Calculated properties

With DFT (r2SCAN), we obtain for melilite-type Na$_2$ZnV$_2$O$_7$ (remark: has imaginary modes; without LO-TO splitting) a top zone-centre optical mode of 942 cm⁻¹.

Calculations on NaFeGe$_2$O$_6$ (C2/c, No. 15) with r2SCAN+U (remark: without LO-TO splitting) yield a top zone-centre optical mode of 918 cm⁻¹.

With DFT (r2SCAN), we obtain for VRh (Cmmm, No. 65) (remark: without LO-TO splitting) a top zone-centre optical mode of 281 cm⁻¹.

Calculations on Sr$_3$CdIrO$_6$ (R$\bar{3}$c, No. 167) with DFT (r2SCAN) (remark: without LO-TO splitting) yield a top zone-centre optical mode of 610 cm⁻¹.

With DFT (r2SCAN), we obtain for Lu$_{15}$ScO$_{24}$ (C2, No. 5) (remark: without LO-TO splitting) a top zone-centre optical mode of 621 cm⁻¹.

With DFT (r2SCAN), we obtain for Ca$_4$SbPO (I4mm, No. 107) (remark: without LO-TO splitting) a top zone-centre optical mode of 394 cm⁻¹.

With DFT (r2SCAN), we obtain for CaSiP2 (P41212) (remark: without LO-TO splitting) a top zone-centre optical mode of 519 cm⁻¹.

With DFT (r2SCAN), we obtain for AgCu2PdF8 (C2/m) (remark: without LO-TO splitting) a top zone-centre optical mode of 480 cm⁻¹.

With r2SCAN+U, we obtain for ScCrTeO$_6$ (P$\bar{3}$1c, No. 163) (remark: without LO-TO splitting) a top zone-centre optical mode of 749 cm⁻¹.

With DFT (r2SCAN), we obtain for Ag$_4$ZrF$_{10}$ (I4/m, No. 87) (remark: has imaginary modes; without LO-TO splitting) a top zone-centre optical mode of 517 cm⁻¹.

Calculations on BaSr$_2$CoO$_5$ (I4/mcm, No. 140) with r2SCAN+U (remark: without LO-TO splitting) yield a top zone-centre optical mode of 711 cm⁻¹.

With DFT (r2SCAN), we obtain for CuSbTeO$_6$ (P$\bar{3}$1c, No. 163) (remark: has imaginary modes; without LO-TO splitting) a top zone-centre optical mode of 625 cm⁻¹.